formula, symmetry, functional, remark, result
YAlSe3, "Pm, no. 6", r²SCAN+rVV10 and r²SCAN, signs depend on the cell's orientation, e11 component of the piezoelectric stress tensor 0.02 C m⁻²; e12 component of the piezoelectric stress tensor -0.59 C m⁻²; e13 component of the piezoelectric stress tensor -0.44 C m⁻²; e15 component of the piezoelectric stress tensor -0.24 C m⁻²; e24 component of the piezoelectric stress tensor -0.01 C m⁻²; e26 component of the piezoelectric stress tensor 0.01 C m⁻²
SrLa5F17, P1, r2SCAN, signs depend on the cell's orientation, e31 component of the piezoelectric stress tensor -0.42 C m⁻²; e32 component of the piezoelectric stress tensor -0.32 C m⁻²; e33 component of the piezoelectric stress tensor -0.04 C m⁻²; e34 component of the piezoelectric stress tensor -0.08 C m⁻²; e35 component of the piezoelectric stress tensor 0.05 C m⁻²; e36 component of the piezoelectric stress tensor 0.02 C m⁻²